Relaxed structures from a DFT study of W substituting for Al at the Σ3 (111)[1-10] symmetric tilt grain boundary in CsCl-type RuAl

They can include metastable forms and reference structures, such as a clean host or a free molecule. Learned potentials proposed many of the starting structures, and made any amorphous part.

A bicrystal and its third vector (Al55Ru56W), relaxed in r2SCAN:
112
Lattice="8.4373 0 0 4.2186 7.3069 0 0 0.0002 25.0114" pbc="T T T"
Al 8.437 1.218 0.003
Al 6.328 4.873 0.003
Al 10.547 4.873 0.003
Ru 8.437 3.654 1.148
Ru 2.112 0.003 1.167
Ru 6.325 0.003 1.167
Ru 4.219 3.652 1.167
Al 2.101 2.441 1.956
Al 6.336 2.441 1.956
Al 4.219 6.091 1.964
Al 8.437 6.081 1.956
Ru 4.218 1.219 2.591
Ru 8.437 1.213 2.614
Ru 6.322 4.875 2.614
Ru 10.552 4.876 2.613
Al 8.438 3.655 3.74
Al 2.108 0 3.763
Al 6.33 0 3.763
Al 4.219 3.657 3.763
Ru 2.106 2.439 4.482
Ru 6.332 2.439 4.482
Ru 4.219 6.09 4.495
Ru 8.438 6.086 4.482
Al 4.219 1.219 5.293
Al 8.438 1.214 5.365
Al 6.324 4.875 5.365
Al 10.552 4.875 5.365
Ru 8.438 3.655 6.226
Ru 2.128 0.011 6.265
Ru 6.311 0.011 6.265
Ru 4.219 3.634 6.265
Al 2.095 2.445 7.104
Al 6.343 2.445 7.105
Al 4.22 6.09 7.114
Al 8.438 6.073 7.105
Ru 4.219 1.219 7.988
Ru 8.438 1.22 7.991
Ru 6.33 4.872 7.991
Ru 10.547 4.872 7.991
Al 8.438 3.654 8.722
Al 4.22 3.684 8.775
Al 6.303 7.293 8.775
Al 10.573 7.293 8.776
Ru 2.091 2.448 9.792
Ru 6.349 2.448 9.793
Ru 4.22 6.09 9.847
Ru 8.438 6.067 9.792
W 4.22 1.219 10.484
Al 8.438 1.214 10.542
Al 6.325 4.875 10.542
Al 10.552 4.875 10.542
Ru 2.121 0.007 11.389
Ru 6.318 0.007 11.39
Ru 4.22 3.642 11.389
Ru 8.439 3.654 11.359
Al 2.116 2.434 12.464
Al 6.323 2.434 12.464
Al 4.22 6.09 12.495
Al 8.438 6.097 12.464
Ru 4.218 3.66 13.718
Ru 8.437 3.655 13.693
Ru 6.323 7.306 13.718
Ru 10.551 7.305 13.718
Al 4.219 1.219 14.472
Al 8.437 1.221 14.486
Al 6.329 4.872 14.486
Al 10.545 4.872 14.486
Ru 2.109 2.437 15.114
Ru 6.328 2.437 15.114
Ru 4.218 6.09 15.13
Ru 8.437 6.091 15.114
Al 2.108 0.001 16.295
Al 6.329 0.001 16.295
Al 4.218 3.656 16.295
Al 8.438 3.655 16.282
Ru 4.218 1.219 17.007
Ru 8.437 1.222 17.013
Ru 6.33 4.871 17.013
Ru 10.545 4.872 17.013
Al 2.11 2.437 17.89
Al 6.327 2.437 17.89
Al 4.219 6.09 17.891
Al 8.437 6.091 17.89
Ru 2.109 0.002 18.774
Ru 6.328 0.001 18.774
Ru 4.218 3.655 18.774
Ru 8.437 3.655 18.768
Al 4.219 1.219 19.643
Al 8.437 1.219 19.648
Al 6.328 4.873 19.648
Al 10.546 4.873 19.648
Ru 2.11 2.437 20.525
Ru 6.328 2.437 20.525
Ru 4.218 6.091 20.527
Ru 8.437 6.091 20.525
Al 2.109 0.001 21.262
Al 6.328 0.001 21.262
Al 4.219 3.655 21.262
Al 8.437 3.655 21.253
Ru 4.218 1.219 22.393
Ru 8.437 1.221 22.408
Ru 6.329 4.872 22.408
Ru 10.545 4.872 22.408
Al 2.114 2.435 23.053
Al 6.323 2.435 23.053
Al 4.219 6.091 23.055
Al 8.437 6.096 23.053
Ru 8.437 3.655 23.842
Ru 2.108 0.001 23.859
Ru 6.329 0.001 23.859
Ru 4.219 3.657 23.859
Al 4.219 1.219 24.995

A bicrystal and its third vector (Al27Ru28W), relaxed in r2SCAN:
56
Lattice="4.2186 0 -0.0002 0 7.3069 0.0014 -0.0014 0.0047 25.0536" pbc="T T T"
Al 2.109 4.872 0.001
Ru 0 3.655 1.149
Ru 2.109 0.006 1.163
Al 2.109 2.448 1.946
Al 0 6.087 1.954
Ru 0 1.218 2.597
Ru 2.109 4.883 2.614
Al 0 3.661 3.744
Al 2.109 0.004 3.761
Ru 2.109 2.446 4.471
Ru 0 6.09 4.481
Al 0 1.218 5.301
Al 2.109 4.882 5.365
Ru 0 3.642 6.243
Ru 2.109 0.024 6.272
Al 2.109 2.453 7.081
Al 0 6.083 7.091
Ru 0 1.224 7.996
Ru 2.109 4.876 7.991
Al 0 3.685 8.756
Al 2.109 7.284 8.795
Ru 2.109 2.457 9.722
Ru 0 6.084 9.796
W 0 1.233 10.52
Al 2.109 4.875 10.55
Ru 2.109 0.016 11.429
Ru 0 3.644 11.41
Al 2.109 2.441 12.461
Al -0.001 6.092 12.503
Ru -0.001 3.665 13.75
Ru 2.108 7.306 13.763
Al -0.001 1.223 14.51
Al 2.108 4.877 14.524
Ru 2.108 2.441 15.142
Ru -0.001 6.094 15.161
Al 2.108 0.006 16.336
Al 4.217 3.661 16.328
Ru -0.001 1.228 17.045
Ru 2.108 4.877 17.052
Al 2.108 2.442 17.927
Al 4.217 6.097 17.927
Ru 2.108 0.007 18.812
Ru 4.217 3.66 18.809
Al 4.217 1.225 19.682
Al 2.107 4.878 19.688
Ru 2.107 2.442 20.563
Ru 4.217 6.096 20.564
Al 2.107 0.006 21.301
Al 4.217 3.661 21.295
Ru 4.216 1.227 22.436
Ru 2.107 4.878 22.447
Al 2.107 2.44 23.092
Al 4.216 6.101 23.093
Ru 2.107 0.008 23.898
Ru 4.216 3.664 23.884
Al -0.001 1.225 25.039

A bicrystal and its third vector (Al13Ru14W), relaxed in r2SCAN:
28
Lattice="4.2186 0 -0.0001 2.1093 3.6535 -0.0004 -0.0006 -0.0022 25.1154" pbc="T T T"
Ru 2.108 0.001 1.145
Al 2.108 2.437 1.939
Ru 4.217 1.218 2.596
Al 2.107 0 3.743
Ru 2.107 2.436 4.465
Al 4.216 1.218 5.317
Ru 2.107 0 6.255
Al 2.107 2.436 7.053
Ru 4.216 1.218 8.037
Al 2.106 0 8.758
Ru 2.106 2.436 9.737
W 4.216 1.218 10.571
Ru 2.106 0 11.427
Al 2.108 2.437 12.559
Ru 2.108 0.001 13.788
Al 4.218 1.219 14.578
Ru 2.109 2.437 15.219
Al 2.109 0.001 16.377
Ru 4.218 1.219 17.106
Al 2.108 2.437 17.98
Ru 2.108 0.001 18.861
Al 4.217 1.219 19.739
Ru 2.108 2.437 20.617
Al 2.108 0.001 21.349
Ru 4.218 1.219 22.495
Al 2.107 2.436 23.146
Ru 2.108 0 23.943
Al 4.217 1.218 25.1
